| compound | case | theory | remark | log₁₀[r(1 Torr, 25 °C)/s⁻¹] for reaction from the gas phase (r per free site) | log₁₀[r(1 Torr, 250 °C)/s⁻¹] for reaction from the gas phase (r per free site) | log₁₀[r(1 Torr, 600 °C)/s⁻¹] for reaction from the gas phase (r per free site) |
|---|---|---|---|---|---|---|
| α-cristobalite SiO2(101) at a single-silanol coverage of 4.9 groups/nm² | etch step (*O)ZrF3 + HCl(g) → *OH + ZrClF3(g) (HCl breaking the last Zr-O back bond; once the site has reacted with 2 HF; Zr in place of the reacting Si atom; the site also has a dative bond to *OH), 1.63 nm² cell | transition-state theory on RPBE//r²SCAN+rVV10 | r2SCAN+rVV10 missed its lab check on barriers | -14.3 | -7.3 | -3.5 |